First-principles data

r2SCAN meta-GGA predicts that RuCaSb2Te6 in Pmc21 has a mean atomic volume of 30.7 Å3/atom.